{"formula": "isolated neutral La–Re diatomic system", "case": "CM-frame energies, classical scattering off the repulsive wall of the lowest electronic state found", "xc": "scalar-relativistic LDA", "remark": "not checked against measurements", "transport cross section at 100 eV [Å²]": 5.29, "transport cross section at 300 eV [Å²]": 3.65, "transport cross section at 1000 eV [Å²]": 2.18, "transport cross section at 3000 eV [Å²]": 1.24}
{"formula": "the reaction Ni(cyclo[CCHCHCHCH])* → Ni* + cyclo[CCHCHCHCH]* on Al-terminated NiAl(100)", "xc": "harmonic transition-state theory on rev-vdW-DF2", "remark": "this method missed its lab check on barriers; the saddle has no imaginary mode on a rigid slab", "log10 of the forward rate coefficient in s⁻¹ at 200 °C": 8.2, "log10 of the forward rate coefficient in s⁻¹ at 300 °C": 9.1, "log10 of the forward rate coefficient in s⁻¹ at 400 °C": 9.8, "log10 of the reverse rate constant in s⁻¹ at 300 °C, per site at unit coverages": 9.6}
{"formula": "GaP", "case": "complex formed by Si incorporated on the Ga sublattice and O incorporated on the P sublattice, charge +1, spin 1/2, about Cs symmetry, nucleus: Ga with 4 P at 2.36 to 2.38 Å, 3.8 Å from the atom with the most spin, mean of 2 alike", "xc": "DFT-HSE06", "remark": "this charge is never the stable one; the isotropic part lacks core polarization", "principal value of A(⁶⁹Ga) closest to zero [MHz]": 48.3, "⁶⁹Ga principal hyperfine coupling constant (second largest in magnitude) [MHz]": 49.3, "principal value of A(⁶⁹Ga) with the greatest magnitude [MHz]": 57.7}
{"formula": "third transition state for Si–N bond breaking in silicon nitride wet etching by aqueous H3PO4 (cluster model Si(NH2)2(OH)-NHSiH3)", "case": "2 further explicit waters, etchant at 1 mol/L, associative path; at this point: 2 H transfers", "xc": "ωB97M-V/SMD//B3LYP-D4", "Wiberg index of the scissile Si–N bond to the leaving group": 0.59, "IAO net charge q(Si) of the central atom [e]": 1.75, "leaving-nitrogen IAO charge [e]": -1.10}
{"formula": "HfSiO4", "sg": "I4_1/amd", "case": "complex formed by Ti incorporated on the Hf sublattice and La incorporated on the Hf sublattice, ground-state configuration in each charge state", "xc": "DD-r²SCAN", "remark": "not checked against measurements", "Ω_rel for q = -1 with EF at the valence-band maximum [Å^3]": 11.4, "ΔV_rel (q = -1, EF = EC) [Å^3]": 7.5, "dΔE_f/dε for (001) in-plane biaxial strain (positive in tension), q = -1, εF = 0 at the VBM [meV/%]": -213, "lowest slope of formation energy vs. tensile strain among defect orientations, uniaxial stress along [100], charge -1, Fermi level at the valence band maximum [meV/%]": -103, "formation energy change per unit tensile strain under [100] uniaxial stress, highest value over orientations, q = -1, EF at the valence band maximum [meV/%]": -100}
{"formula": "CuZn", "sg": "Pm-3m", "case": "[100] tensile deformation with full transverse and shear relaxation", "xc": "DFT-r2SCAN", "remark": "this method missed its lab check; so low a stress is rough, and there may be a later peak", "ideal tensile strength (ITS, first local maximum in true stress) [GPa]": 0.86, "σ_ideal/E": 0.036}
{"formula": "C3≡Si• dangling bond near the SiO2/4H-SiC(11-20) interface", "case": "0.8 Å into the 4H-SiC from interface 1, total charge 0, reaction: Si-H + HF → Si-F + H2", "xc": "DFT-r2SCAN", "remark": "one path at one site in one model; not checked against measurements", "ETS − EIS [eV]": 1.97, "backward barrier [eV]": 1.43, "energy of the final state relative to the initial state [eV]": 0.54}
{"formula": "second intermediate in the aqueous cleavage of the Si-N bond of Si(NHSiH3)F2-NHSiH3 (a cluster model of silicon nitride) by F⁻ with NH4⁺", "case": "3 further explicit waters, etchant at 1 mol/L, its parts already together, associative path; at this point: adduct", "xc": "B3LYP-D4/C-PCM", "internuclear distance of the scissile Si–N bond to the leaving group [Å]": 1.951}
{"formula": "interstitial oxygen in amorphous indium zinc oxide (In:Zn = 1:3)", "case": "where at net charge 0 the defect is a peroxide dumbbell, its two O ends bound to Zn at 1.98/2.04/2.42 Å and 1.98/2.04 Å respectively", "xc": "DFT-r2SCAN", "remark": "a learned potential made the glass; not checked against measurements, and a related check on crystals missed; one site in one model; includes a lasting rearrangement of the glass", "(0/−2) CTL above the VBM [eV]": 0.53}
{"formula": "amorphous In-Zn-O with In:Zn = 2:1", "case": "In atom (bonded to 6 O; 2.68 Å from the defect) at interstitial H (charge +1; as a hydroxyl; nearest metals In at 2.6 Å, In at 2.7 Å, In at 3.0 Å, In at 3.1 Å and In at 3.1 Å)", "xc": "HSE06 on r²SCAN geometries", "remark": "such values missed their lab check, which had only other elements; a learned potential made the glass; includes a lasting rearrangement of the glass; the sign means little, as η is near 1", "quadrupole coupling constant C_Q of ¹¹⁵In [MHz]": 264}
{"formula": "amorphous In-Ga-O with In:Ga = 2:1", "case": "O atom (bonded to 2 In and 2 Ga; 3.38 Å from the defect) at an O vacancy holding one H (charge -1; as H on metal; the missing O was bonded to 4 In; nearest metals In at 2.0 Å, In at 2.2 Å, In at 2.4 Å, In at 2.6 Å and Ga at 3.4 Å)", "xc": "LAK on r²SCAN geometries", "remark": "such values missed their lab check; a learned potential made the glass; it may ionize in a larger cell; metals trap two of the electrons, and in HSE06 such forms are almost never as stable as charge +1; includes a lasting rearrangement of the glass; the sign means little, as η is near 1", "¹⁷O quadrupolar coupling constant C_Q [MHz]": -2.82}
{"formula": "SiF3I(ads) → SiF3(ads) + I(ads) on clean Si-terminated ZrSi2(021), axes c < a < b", "xc": "harmonic transition-state theory on r²SCAN+rVV10//rev-vdW-DF2", "remark": "the same calculation in rev-vdW-DF2 missed its lab check on barriers; the saddle is mainly another motion than the bond's breaking", "log10 of the forward rate coefficient in s⁻¹ at 200 °C": 11.2, "log10 of the forward rate coefficient in s⁻¹ at 300 °C": 11.3, "log10 of the forward rate coefficient in s⁻¹ at 400 °C": 11.4, "log10 of the reverse rate constant in s⁻¹ at 300 °C, per site at unit coverages": -5.7, "log10 γ at 300 °C, γ = reaction probability per gas-surface collision": -1.8}
{"formula": "gas-phase dissociative ionization e⁻ + CoCp(vtms) → Co(vtms)⁺ (rearranged) + Cp + 2 e⁻", "case": "vtms: vinyltrimethylsilane", "xc": "r²SCAN-D4//ωB97X-D3(BJ)", "remark": "not checked against measurements", "thermochemical reaction threshold ΔE(0 K) [eV]": 9.69}
{"formula": "reaction PtF4* → PtF3* + F* on Si-terminated PtSi(011) (axes b < a < c) precovered with 12.7 Pt per nm²", "case": "supercell area of 1.58 nm²", "xc": "harmonic transition-state theory on r²SCAN+rVV10//rev-vdW-DF2", "remark": "the same calculation in rev-vdW-DF2 missed its lab check on clean surfaces' barriers; the surface itself rearranges; the layer rearranges into a lower form than its reference; an adsorbed state may be short-lived; the layer has a lower arrangement that the search missed; counts from the reactant's rearranged layer; the top may be too high, as its layer is in a higher form than the reactant's; the layer is metastable", "log10 of the forward rate coefficient in s⁻¹ at 200 °C": 10.7, "log10 of the forward rate coefficient in s⁻¹ at 300 °C": 11.1, "log10 of the forward rate coefficient in s⁻¹ at 400 °C": 11.4}
{"formula": "(Li, Nb) co-doped layered hexagonal GaN with 4.17% Li and 4.17% Nb on the cation sites, layers held flat", "case": "fully relaxed Ga44Li2Nb2N48 supercell, one special quasi-random structure", "xc": "DFT (LDA)", "remark": "not checked against measurements", "ΔE relative to wurtzite [meV per formula unit]": 375.1}
{"formula": "GaN(0001) with Cl at three quarters of a monolayer relative to the top Ga layer", "case": "ligand transfer Cl* + HCOOH → HCOO* + HCl, which hands HCOO to a top Ga atom (originally bonded to 3 N and 2 Cl), 1.05 nm² supercell", "xc": "HSE06-D3(BJ)//r²SCAN+rVV10", "remark": "r2SCAN+rVV10 missed its lab check on barriers; a higher saddle may lie on the way; includes a rearrangement after desorption; the polar slab has an unscreened field", "highest overall barrier between any state and a later state, with the desorption step counted [eV]": 1.34}
{"formula": "non-crystalline In–Ga–Zn oxide with [In]:[Ga]:[Zn] = 1:3:6", "case": "O atom (bonded to 1 Ga and 2 Zn; to 1 Ga and 3 Zn without the defect; 2.10 Å from the defect) at an O vacancy (charge +2; the missing O was bonded to 1 Ga and 2 Zn; nearest metals Zn at 2.3 Å, Zn at 2.4 Å, Zn at 2.9 Å, Ga at 3.0 Å and Ga at 3.1 Å)", "xc": "DFT-r2SCAN", "remark": "such values missed their lab check; a learned potential made the glass; includes a lasting rearrangement of the glass", "¹⁷O quadrupolar coupling constant C_Q [MHz]": -4.76, "quadrupolar asymmetry parameter ηQ": 0.85}
{"formula": "amorphous In2O3", "case": "In atom (bonded to 5 O; 3.99 Å from the defect) at an O vacancy with one H 2.5 Å away (charge -1; as H on metal; the missing O was bonded to 3 In; the metals nearest to the vacant site are In at 1.7 Å, In at 2.0 Å, In at 2.5 Å, In at 3.3 Å and In at 4.0 Å)", "xc": "DFT-r2SCAN", "remark": "not checked against measurements; a learned potential made the glass; it may ionize in a larger cell; metals trap two of the electrons, and in HSE06 such forms are almost never as stable as charge +1; without the cell's charged background, about 0.2 eV higher per unit of positive charge; with the core hole its sign may differ", "initial-state In 1s binding energy relative to the average for indium in the defect-free film [eV]": -0.26, "ΔEB(In 1s, initial state) with respect to the same site in the defect-free cell [eV]": -0.03}
{"formula": "1H-WSe2 monolayer, free-standing, with two side-by-side Se vacancies in the upper Se plane and one V atom", "case": "adsorbed from above", "xc": "r²SCAN+rVV10", "remark": "this method missed its lab check", "z (mid-plane of the sheet = 0) [Å]": 1.86}
{"formula": "4H-SiC", "sg": "P63mc", "case": "B on C's site next to Si on C's site, 4H polytype, charge +1, on the C site with 4 Si at 1.89 Å", "xc": "DFT-r2SCAN", "remark": "such values missed their lab check; the frozen core may make Si's shifts 10 to 20% too large", "Si 2p initial-state CLS (binding-energy scale, perfect-crystal reference) of one atom at a distance of 1.3 Å from the defect centre [eV]": -1.03, "Si 2p initial-state CLS (binding-energy scale, perfect-crystal reference) of one atom at a distance of 1.6 Å from the defect centre [eV]": 0.32, "Si 2p initial-state CLS (binding-energy scale, perfect-crystal reference) of one atom at a distance of 2.4 Å from the defect centre [eV]": -0.13, "Si 2p initial-state CLS (binding-energy scale, perfect-crystal reference) of one atom at a distance of 2.5 Å from the defect centre [eV]": -0.10, "Si 2p initial-state CLS (binding-energy scale, perfect-crystal reference) of one atom at a distance of 2.6 Å from the defect centre [eV]": -0.13, "Si 2p initial-state CLS (binding-energy scale, perfect-crystal reference) of one atom at a distance of 2.7 Å from the defect centre [eV]": -0.06}
{"formula": "otherwise uncovered AlAs(110)", "case": "reaction CH3* + H* → CH4(g) (recombinative desorption) at two bonded surface atoms (Al-CH3 and As-H), cell area 1.36 nm²", "xc": "r²SCAN+rVV10", "remark": "charges from the smooth valence density", "Bader charge QB (reacting As, TS) [e]": -1.42, "Bader charge QB (reacting Al, TS) [e]": 2.05, "Bader charge QB (reacting H, TS) [e]": -0.09, "Bader charge QB (reacting C, TS) [e]": -0.55}
{"formula": "otherwise uncovered germanium (001) surface with 2×1 periodicity", "case": "reaction CH3* → CH2* + H* (decomposition of an adsorbed fragment; the group's H moves to a surface Ge atom that is bonded to its site, and its C atom bonds to a surface Ge atom that is bonded to its site) at neighbouring atoms of two dimers in one row (Ge-CH3 and Ge-H), 2.56 nm² supercell", "xc": "RPBE//r²SCAN+rVV10", "remark": "r2SCAN+rVV10 missed its lab check on barriers", "activation energy [eV]": 1.95, "reverse activation barrier Ea(rev) [eV]": 1.19}
{"formula": "non-crystalline In–Ga–Zn oxide with [In]:[Ga]:[Zn] = 2:3:1", "case": "O atom (bonded to 1 In and 2 Ga; 3.69 Å from the defect) at interstitial H (charge -1; as a hydroxyl; nearest metals Ga at 2.1 Å, Ga at 2.3 Å, In at 2.4 Å, Zn at 2.7 Å and Zn at 3.2 Å)", "xc": "DFT-r2SCAN", "remark": "such values missed their lab check; a learned potential made the glass; the structure isn't a minimum in HSE06; metals trap two of the electrons, and in HSE06 such forms are almost never as stable as charge +1", "¹⁷O quadrupolar coupling constant C_Q [MHz]": 5.40, "quadrupolar asymmetry parameter ηQ": 0.54}
{"formula": "Al4Sb3As", "sg": "P-43m", "case": "W on Al's site, an ordered alloy", "xc": "DFT-HSE06", "0–0 transition energy for electron capture starting from charge state +1 [eV]": 0.79, "Franck–Condon relaxation energy on electron trapping by the +1 charge state [eV]": 0.20, "average phonon energy for electron capture in charge state +1 [meV]": 22, "lower bound on the electron–phonon coupling strength (Huang–Rhys S) for electron capture at defect charge +1": 8.9, "classical CC-diagram barrier to nonradiative electron trapping by a defect of charge +1 [eV]": 0.43, "emission peak energy for radiative electron capture in charge state +1 [eV]": 0.59}
{"formula": "near-interfacial H_i defect in a heterostructure of a-Al2O3 on bixbyite In2O3(001)", "case": "amorphous Al2O3 layer, 0.6 Å away from interface 2, bonded to 1 oxygen when the charge is +1 and to 2 aluminum when it is -1", "xc": "DFT-r2SCAN", "remark": "one site in one model; one charge is only metastable; its depth differs with its charge; the same calculation in HSE06 missed its lab check", "(+1/-1) charge-transition level measured from the valence-band top of bixbyite In2O3 [eV]": 3.24}
{"formula": "surface reaction MoO2I2_ads → MoOI2_ads + O_ads on Mo(110) with 14.3 × 10¹⁴ cm⁻² of preadsorbed Al", "case": "supercell area of 1.12 nm²", "xc": "harmonic transition-state theory on optB88-vdW//rev-vdW-DF2", "remark": "the same calculation in rev-vdW-DF2 missed its lab check on clean surfaces' barriers; it may split as it lands; may be too fast, as any rise to the separated fragments isn't counted", "log10 of the forward rate coefficient in s⁻¹ at 200 °C": 6.8, "log10 of the forward rate coefficient in s⁻¹ at 300 °C": 7.8, "log10 of the forward rate coefficient in s⁻¹ at 400 °C": 8.5}
{"formula": "a-Si2N2O", "case": "reaction Si-O + H2S → Si-SH + H-O of one molecule with one Si-O bond, one 1.63 Å bond screened for low saddle-point and product energies, nearest neighbours 3 O plus 1 N for the attacked Si and 2 Si for the leaving O, whose bond angle is 120°", "xc": "rev-vdW-DF2 on r²SCAN+rVV10 geometries", "remark": "barely checked against measurements; a learned potential made the glass; probably about 0.2 eV too low, to judge by coupled cluster on molecules; the attacked bond doesn't fully break", "TS energy (relative to the isolated molecule and bare glass) [eV]": 0.61, "barrier height from the molecule's lowest-energy configuration adjacent to the bond [eV]": 0.56}
{"formula": "reaction C6H6* → cyclo[CCHCHCHCHCH]* + H* on Mo/Si-terminated tetragonal MoSi2(110)", "xc": "harmonic transition-state theory on rev-vdW-DF2", "remark": "this method missed its lab check on barriers", "log10 of the forward rate coefficient in s⁻¹ at 200 °C": 6.0, "log10 of the forward rate coefficient in s⁻¹ at 300 °C": 7.0, "log10 of the forward rate coefficient in s⁻¹ at 400 °C": 7.6, "log10 of the reverse rate constant in s⁻¹ at 300 °C, per site at unit coverages": 7.1, "log10 γ at 300 °C, γ = reaction probability per gas-surface collision": -2.1}
{"formula": "BP (F-43m) with Si on 3.12% of the P sites (1.3×10²¹ cm⁻³)", "case": "periodic array of neutral dopants, at the undoped r2SCAN lattice, no spin-orbit coupling", "xc": "TASK on r²SCAN geometries", "remark": "not checked against measurements", "rigid-band Fermi energy measured downward from the valence band edge of the dopant-free host at matched hole density [eV]": 0.405, "electronic density of states at EF from the undoped band structure, held rigid with the same number of valence band holes [per eV per cm³]": 5.2e+21}
{"formula": "Si_Hf near the o-Hf0.5Zr0.5O2(100)/a-SiO2 interface", "case": "6.3 Å on the Hf0.5Zr0.5O2 (orthorhombic) side of interface 1, site bonded to 7 oxygen atoms", "xc": "DFT-HSE06", "remark": "one site in one model; this method missed its lab check; includes rebonding", "ΔQ = (Σ mi ΔR_i²)^½ between charge states 0 and -2 [amu^½ Å]": 8.7}
{"formula": "zinc-blende GaSb", "sg": "F-43m", "case": "O on Sb's site, net spin 1 μB at charge 0 and 0 μB at charge -1, in a metastable form at charge -1", "xc": "DFT-HSE06", "remark": "one charge is never the lowest (negative U); from an extrapolated curve; such barriers missed their lab check, and real ones can be far lower", "height of the crossing point above the initial-state minimum in the configuration coordinate diagram, hole capture at q = -1 [eV]": 0.03}
{"formula": "amorphous In-Zn oxide (In:Zn = 1:2)", "case": "O atom (bonded to 1 In and 3 Zn; 2.83 Å from the defect) at an O vacancy holding one H (charge -1; as H on metal; the missing O was bonded to 3 In and 1 Zn; nearest metals In at 2.2 Å, In at 2.2 Å, Zn at 2.3 Å, In at 2.3 Å and In at 3.1 Å)", "xc": "DFT-r2SCAN", "remark": "not checked against measurements; a learned potential made the glass; it may ionize in a larger cell; metals trap two of the electrons, and in HSE06 such forms are almost never as stable as charge +1; without the cell's charged background, about 0.2 eV higher per unit of positive charge; with the core hole its sign may differ", "initial-state O 1s binding energy relative to the average for oxygen in the defect-free film [eV]": -0.13, "ΔEB(O 1s, initial state) with respect to the same site in the defect-free cell [eV]": -0.05}